Calculations on the reaction CH3* → CH2* + H* (decomposition of an adsorbed fragment; the group's H moves to a surface Si atom that is two bonds from its site, and its C atom bonds to a surface Si atom that is bonded to its site) at the two atoms of one dimer (Si-CH3 and Si-H) on otherwise adsorbate-free Si(001)-(2×1) (surface supercell of 2.36 nm²) with transition-state theory on HSE06-D3(BJ)//r²SCAN+rVV10 (remark: r2SCAN+rVV10 missed its lab check on barriers; a bare dimer is flat rather than buckled in some state; a state with two lone dangling bonds may have a lower, spin-polarized form) yield a base-10 logarithm of the barrier-crossing rate constant in s⁻¹ at 400 °C of -2.5, a base-10 logarithm of the barrier-crossing rate constant in s⁻¹ at 600 °C of 1.0, a base-10 logarithm of the barrier-crossing rate constant in s⁻¹ at 800 °C of 3.3 and a base-10 logarithm of the barrier-crossing rate constant in s⁻¹ at 1000 °C of 4.8. With r²SCAN-D4//ωB97X-D3(BJ), we obtain for electron-impact cracking of SiBr$_{2}$I gas to SiBr$_{2}$⁺ + I + 2e⁻ (remark: not checked against measurements) a minimum energy thermochemically required for the reaction at 0 K of 10.72 eV. With PBEsol, we obtain for InAs (F-43m) (in tension along [100], other stresses relaxed) a true axial stress σ$_{t}$ under 30% tensile strain of 13.3 GPa and a true axial stress σ$_{t}$ under 32.5% tensile strain of 13.0 GPa. Calculations on CuInY (P$\bar{6}$2m, #189) (geometry optimized at the r²SCAN level) with LAK + Boltzmann transport with a constant mean free path (remark: the same calculation in r2SCAN missed its lab check; so anisotropic that a polycrystal's value can lie far from the mean) yield a normal Hall coefficient at 295 K (low field along a, negative for n-type conduction) of 2.17 ×10⁻¹⁰ m³/C, a low-field ordinary Hall coefficient R$_{H}$ at 295 K for B ∥ c of 18.0 ×10⁻¹⁰ m³/C and a directional mean of the ordinary Hall coefficient for ω$_{cτ}$ ≪ 1 at 295 K (R$_{H}$ < 0 for electrons) of 7.44 ×10⁻¹⁰ m³/C.